{"compound": "ScRh₃Si₂", "space_group": "Imma, no. 74", "method": "r2SCAN", "atomic volume [A^3/atom]": 15}
{"compound": "Y₆CP₂Se₃", "space_group": "C2/m, no. 12", "method": "r2SCAN", "Drude plasma energy ħΩ_p [eV]": 3.72, "√⟨v_F²⟩ [×10⁵ m/s]": 6.31, "ρλ [×10⁻¹⁶ Ω m²]": 23.3, "minimum plasma frequency [eV]": 3.20, "ωp,max [eV]": 4.11, "best-axis ρλ [×10⁻¹⁶ Ω m²]": 19.5}
{"compound": "SnNb4Se8", "space_group": "C2/m", "method": "r²SCAN+rVV10", "DOS-weighted average of E − EF over occupied Se 4p states [eV]": -3.31}
{"compound": "CaAg₄Zn₂", "space_group": "I4/mmm, no. 139", "method": "r2SCAN", "(ρλ)_max (worst transport axis) [×10⁻¹⁶ Ω m²]": 13.2}
{"compound": "Ba₂Sc₂O₅", "space_group": "Ima2, no. 46", "method": "r²SCAN shifted to the HSE06 gap", "threshold energy for direct absorption of 1 per micrometer [eV]": 4.69, "calculated offset of the absorption onset above the band gap [eV]": 0.49, "threshold energy for direct absorption of 10 per micrometer [eV]": 5.45, "direct-transition absorption coefficient α(589 nm) [per μm]": 0.00, "theoretical maximum power conversion efficiency of a 0.5 μm thick solar cell from direct absorption [%]": 0.0}
{"compound": "GeVTe₃", "space_group": "P1̄, no. 2", "method": "r²SCAN+rVV10", "elastic constant C45 [GPa]": 0.1, "elastic constant C46 [GPa]": -4.7, "elastic constant C56 [GPa]": -0.2}
{"compound": "Sm₂Mn₃Sb₄S₁₂", "space_group": "P1̄, no. 2", "method": "r2SCAN", "conduction-band effective mass at 7° from the a axis [mₑ]": 0.46, "electron effective mass along a direction 6° from [011̄] [mₑ]": 0.59, "electron effective mass along a direction 17° from [111] [mₑ]": 1.1}
{"compound": "MgHf", "space_group": "P4/nmm, no. 129", "method": "r2SCAN", "L*": 83, "redness (a*)": 0.00, "CIELAB b*": 0.00, "colour coordinate C* (CIELAB)": 0.00}
{"compound": "In₂Ga₃As₃S₃", "space_group": "Pmm2, no. 25", "method": "r²SCAN+rVV10", "per-atom electron population of the occupied In(5s) states": 1.0, "occupied In 5s band centre relative to the VBM [eV]": -6.19, "per-atom electron population of the occupied In(5p) states": 1.5, "per-atom electron population of the occupied Ga(4s) states": 1.0, "occupied Ga 4s band centre relative to the VBM [eV]": -7.08, "per-atom electron population of the occupied Ga(4p) states": 1.8}
{"compound": "PdSiS", "space_group": "Pca2₁, no. 29", "method": "r2SCAN", "splitting of the top two valence bands [eV]": 0.00}
{"compound": "KNa₂BiBr₆", "space_group": "R3, no. 146", "method": "r²SCAN+rVV10", "principal component of the electric field gradient at the potassium site [×10²¹ V/m²]": 0.61, "asymmetry parameter η of the K EFG tensor": 0.00, "absolute value of the nuclear quadrupole coupling constant of potassium [MHz]": 0.884, "position of the highest-frequency peak in the potassium NQR spectrum [MHz]": 0.442, "principal component of the electric field gradient at the bismuth site [×10²¹ V/m²]": -1.90, "asymmetry parameter η of the Bi EFG tensor": 0.00}
{"compound": "HTeO₃", "space_group": "Pna2₁, no. 33", "method": "r²SCAN+rVV10", "hole density-of-states effective mass [mₑ]": 2.0, "valence-band effective DOS at 300 K [cm⁻³]": 7.1e+19, "splitting of the top two valence bands [eV]": 0.00}